DFT results

r2SCAN meta-GGA run on (010)-oriented In₂GeTe₃ surface (space group Imm2) finished: surface energy = 0.19 J/m²